DFT results

## melt-quenched amorphous Si₂₂C₅₄N₁₄O₁₀ (ρ = 2.592 g/cm³)
r2SCAN+rVV10 results
remark: a learned potential made the glass; this method failed its lab check; its conductivities tend to be low
vibrational thermal conductivity at 100 K in the Allen–Feldman model: 0.422 W m⁻¹ K⁻¹
vibrational thermal conductivity at 150 K in the Allen–Feldman model: 0.706 W m⁻¹ K⁻¹
vibrational thermal conductivity at 200 K in the Allen–Feldman model: 0.942 W m⁻¹ K⁻¹
vibrational thermal conductivity at 250 K in the Allen–Feldman model: 1.13 W m⁻¹ K⁻¹
vibrational thermal conductivity at 400 K in the Allen–Feldman model: 1.47 W m⁻¹ K⁻¹
vibrational thermal conductivity at 500 K in the Allen–Feldman model: 1.59 W m⁻¹ K⁻¹

## melt-quenched amorphous Si₃₆.₃₆N₁₈.₁₈O₄₅.₄₅ (at.%), Te_{Si}, arithmetic mean over sites
DFT-HSE06 results
remark: this method failed its lab check in oxides; a learned potential made the glass; HSE06 spreads holes too much in silica; often metastable
(2+/+) thermodynamic transition level above the valence band edge: -0.26 eV
(2+/+) thermodynamic transition level below the conduction band edge: 5.72 eV

## amorphous Al46La38Hf16 oxide
r2SCAN+rVV10 results
remark: a learned potential made the glass
Cahill-Watson-Pohl minimum thermal conductivity at T = 300 K: 0.91 W m⁻¹ K⁻¹
Cahill-Pohl minimum thermal conductivity at high temperature: 1.0 W m⁻¹ K⁻¹
longitudinal acoustic velocity: 5.18 km/s
shear wave velocity: 2.63 km/s

## melt-quenched amorphous (Ta₂O₅)₀.₃₇(TiO₂)₀.₅₁₉(Bi₂O₃)₀.₁₁₁
r2SCAN+rVV10 results
remark: a learned potential made the glass; this method failed its lab check; its conductivities tend to be low
vibrational thermal conductivity at 600 K in the Allen–Feldman model: 0.869 W m⁻¹ K⁻¹